Task: estimate the GGA-PBEsol result for a two-dimensional crystal of Bi2Se3.
Answer: electron affinity χ 5.10 eV

Q: What does r2SCAN meta-GGA give for a sheet of YOBr (on the lattice of SbOBr)?
A: The electron affinity χ is 2.09 eV.

Task: estimate the HSE06@PBE result for a two-dimensional crystal of PtHf2S5Se (+2% in-plane uniaxial strain perpendicular to the shortest lattice vector, other dimensions fixed) (remark: doubtful).
Answer: electron affinity χ 4.63 eV

Task: estimate the MS2 result for a two-dimensional crystal of MoS2.
Answer: electron affinity χ 4.30 eV

Q: What does PBE+D4 give for a two-dimensional crystal of Sb2Te3 (strained +1% along both in-plane axes)?
A: The electron affinity χ is 4.30 eV.

Q: What does GGA-PBE give for a two-dimensional crystal of CoBr2?
A: The electron affinity χ is 5.62 eV.

Task: estimate the HSE06@PBE result for a two-dimensional crystal of GaN.
Answer: electron affinity χ 2.81 eV

Task: estimate the GGA-PBEsol result for a two-dimensional crystal of Ga2In2SSe3 (strained -0.75% along both in-plane axes) (remark: doubtful).
Answer: electron affinity χ 4.16 eV

Q: What does GGA-PBE give for a two-dimensional crystal of Bi4Te3Se3?
A: The electron affinity χ is 4.78 eV.

Q: What does PBEsol+D3(BJ) give for a two-dimensional crystal of SnSe2 (strained +1% along both in-plane axes)?
A: The electron affinity χ is 5.42 eV.

Task: estimate the GGA-PBEsol result for a sheet of P2Te2Se.
Answer: electron affinity χ 3.92 eV

Q: What does GGA-PBE give for a sheet of Sn2S3Se (remark: doubtful)?
A: The electron affinity χ is 5.48 eV.